Computed values

| compound | symmetry | system | method | remark | result |
|---|---|---|---|---|---|
| NpOS | P4/nmm | neutral oxygen vacancy, 24-atom cell | r2SCAN | doubtful: the cell isn't fully relaxed | N(E) within ~0.4 eV of EF 0.483 states/eV per atom; spin polarization P close to the Fermi level 98.72 %; total spin moment ms of the cell 26 μ_B; largest local magnetic moment (spin contribution) 3.331 μ_B |
| Ti4NiCu | P4/mmm | - | PBEsol | - | B0 145 GPa |
| Ti4GaSiC2 | P-6m2 | neutral Ga-on-Ti antisite (site 2 of 2), 32-atom cell, from the pure elements | PBEsol | - | formation energy 3.0 eV |
| TiPdZn2 | F-43m | substitutional silver impurity at the palladium site, 1 in 8 | r2SCAN | - | ΔE_sub 1.4 eV |
| Sr6Te3S2Se | C2 | - | r2SCAN | - | calculated energy gap 2.2 eV |
| LaPt3Sb | I4mm | neutral platinum vacancy (9-fold site), 25-atom cell, from the pure elements | r2SCAN | - | formation energy 1.8 eV |
| PuOsB4 | Cmmm | - | r2SCAN | not the ground state | total magnetic moment per atom 0.8 μ_B/atom |
| LiPdH | P4/mmm | neutral H vacancy, 48-atom cell | PBEsol | - | N(E) within ~0.4 eV of EF 0.146 states/eV per atom |
| Ta2Nb2MoSe10 | R3m | neutral Ta vacancy (site 2 of 2), 45-atom cell | SOGGA | - | N(E) within ~0.4 eV of EF 0.571 states/eV per atom |
| ordered Ti3In0.5Ga0.5O | Amm2 | - | PBEsol | - | formation energy -1.3 eV/atom |
| chalcopyrite LiAlTe2 | - | substitutional gallium impurity at the aluminum site, 1 in 16 | r2SCAN | - | ΔE_sub 0.5 eV |
| Fe2NiGa | F-43m | - | optB86b-vdW | - | N(E) within ~0.4 eV of EF 0.701 states/eV per atom; spin polarization P close to the Fermi level -26.10 %; largest local magnetic moment (spin contribution) 2.560 μ_B |
| SrTaNO2 | I4cm | - | HSE06 | - | shear modulus (VRH average) 103.6 GPa; E_VRH 250.2 GPa; elastic stiffness c11 311.7 GPa; elastic stiffness c12 88.73 GPa; elastic stiffness c13 89.40 GPa; elastic stiffness c33 172.7 GPa |
| CdZn6S7 | R3m | neutral zinc vacancy (site 2 of 6), 42-atom cell | r2SCAN+D3(BJ) | - | calculated maximum bandgap in the neighbourhood of the Fermi energy 2.159 eV; calculated highest occupied to lowest unoccupied eigenvalue gap 0.000 eV |
| WRu3CoSi5 | P4mm | substitutional copper impurity at the ruthenium site (next to 1 Co, 4 Ru, 8 Si and 1 W), 1 in 12 | PBEsol | - | N(E) within ~0.4 eV of EF 0.472 states/eV per atom |
| BaPt2In | P63/mmc | Sr substituting for Ba, 1 in 8 | HSE06 | - | ΔE_sub 0.1 eV |
| Y2OBr2 | C2/m | freestanding sheet, 2 layers | r2SCAN | - | conduction band minimum below the vacuum level 4.2 eV |
| SrIrZnO5 | C2/c | neutral strontium-on-zinc antisite, 32-atom cell | PBEsol | doubtful: the cells may be in different spin or electronic states, so their differences needn't come from the stated change | N(E) within ~0.4 eV of EF 0.529 states/eV per atom; total spin moment ms of the cell 0.089 μ_B; largest local magnetic moment (spin contribution) 0.755 μ_B |
| Sn5SSe4 | I4/mmm | (001) surface, 14.8 Å film | HISS | - | calculated direct band gap 0.409 eV |
| (010) BaIn4Sb2 surface | C2/m | 10.2 Å film | r2SCAN | - | N(E) within ~0.2 eV of EF 0.334 states/eV per atom |
| Ag3Cu7 | P4/mmm | - | EAM (force field) | doubtful: it relaxed to a cell whose proportions differ from the given one's by over 8% | B0 136 GPa |
| LaPtAlSi2 | I4mm | neutral La vacancy, 45-atom cell, from the pure elements | SevenNet-l3i5 (machine-learned potential) | - | formation energy 3.9 eV |
| Sc3P | Pnma | (010) surface, 8.3 Å film | r2SCAN | - | E_vac − EF 3.2 eV |
| B2 NiAl | - | substitutional vanadium impurity at the aluminum site, 1 in 16 | r2SCAN | - | cell parameter a 2.867 Å; mean dopant–neighbour distance over the 8 closest atoms 2.462 Å; change in cell volume per atom 0.397 % |
| WMo10 | C2/m | (100) surface, 14.3 Å film | r2SCAN | - | N(E) within ~0.2 eV of EF 0.687 states/eV per atom |
| Zr2TiNb2N5 | I4mm | substitutional selenium impurity at the nitrogen site (next to 2 Nb and 4 Zr), 1 in 25 | r2SCAN | - | cell parameter a 3.191 Å; c-axis length 22.43 Å; mean dopant–neighbour distance over the 6 closest atoms 2.503 Å; change in cell volume per atom 3.082 % |
| Ag4Cu | P4/mmm | - | LDA (VWN) | - | N(E) within ~0.2 eV of EF 0.284 states/eV per atom |
| orthorhombic MgSiN2 | Pna21 | substitutional rhenium impurity at the magnesium site, 12.5% Re | LDA | - | total spin moment ms of the cell 1 μ_B |
| (100) Ca4FeO5 surface | I4/m | 11.0 Å film | PBEsol | - | E_vac − EF 1.7 eV |
| MnCrFe4Pt2Pd4 | P-1 | - | PET-OMat-S (machine-learned potential) | - | B0 140 GPa |
| clinoenstatite-type MgGeO3 | - | substitutional molybdenum impurity at the magnesium site (site 2 of 2), 8.33% Mo | MS-PBEl | doubtful: the moment doesn't fit the electron count, so bands are partly filled on this k-mesh | total spin moment ms of the cell 3.001 μ_B; largest local magnetic moment (spin contribution) 2.516 μ_B |
| Cs2PdSb2 | C2/c | substitutional iridium impurity at the palladium site, 1 in 6 | r2SCAN+D3(BJ)-ATM | - | total spin moment ms of the cell 1 μ_B; largest local magnetic moment (spin contribution) 0.595 μ_B |